DFT results

Formula, System, Method, Remark, "Infrared intensity lost (per cell, as that of one line of the same height) [km/mol]"
otherwise H-covered Ge(110), "loss peak (mostly the Ge-H stretch of GeH bonded to three Ge) in the infrared difference spectrum (after less before, reacting groups only, field normal to the surface, 20 cm-1 line width) of the step PH3(g) → PH2* + H* (at two bonded surface atoms (bare Ge and bare Ge)), 1.4 nm² cell", r2SCAN+rVV10, not checked against measurements; the product may have lower forms, 17
α-cristobalite SiO2(101) with 4.9 single silanols per nm², "loss peak (mostly the O-H stretch of weakly hydrogen-bonded OH bonded to Si; the higher in wavenumber of 2 such) in the infrared difference spectrum (after less before, reacting groups only, field normal to the surface, 20 cm-1 line width) of the step O-H* + Mo(NtBu)2(NMe2)2 → O-Mo(NtBu)2(NMe2)* + HNMe2, 1.6 nm² cell", r2SCAN+rVV10, not checked against measurements; the product may have lower forms, 2.4
β-Si3N4(0001) with NH2 and NH coverages of 6.0 and 6.0 nm⁻², "loss peak (mostly the wag of NH2 bonded to two Si) in the infrared difference spectrum (after less before, reacting groups only, field normal to the surface, 20 cm-1 line width) of the step N-MoF5* + NH3 → N-MoF4(NH2)* + HF (earlier: MoF6 binds at N-H and loses F as HF; one surface proton had also moved), cell area 1.5 nm²", r2SCAN+rVV10, not checked against measurements; the product may have lower forms, 20
otherwise H-terminated Si(110), "loss peak (mostly the Ge-H stretch of GeH bonded to Ge and two Si) in the infrared difference spectrum (after less before, reacting groups only, field normal to the surface, 20 cm-1 line width) of the step Br* + H* → HBr(g) (at two bonded surface atoms (Ge-Br and Ge-H)), cell area 1.3 nm²", r2SCAN+rVV10, not checked against measurements; the product may have lower forms, 11